Calculated properties

When SrBa [Pm-3m] is calculated with PBEsol, the density of states within about 0.2 eV of the Fermi level is 1.364 states/eV per atom, the mean Fermi velocity is 2.731 10⁵ m/s, the Drude plasma energy (mean over directions) is 2.513 eV and the resistivity times mean free path, ρλ (mean over directions) is 30.21 10⁻¹⁶ Ω m².